Simulation summary

At the GW (G0W0 from r2SCAN) level, arsenic incorporated on the oxygen sublattice (As_O) (4-fold site) in InBi3O6 (R-3) (1 out of 24) shows a theoretical E_LUMO − E_HOMO of 1.255 eV.

According to DFT-HSE06, P substituting for Mg in MgB4 (Pnma) (1 in 8) has a theoretical E_LUMO − E_HOMO of 0.000 eV.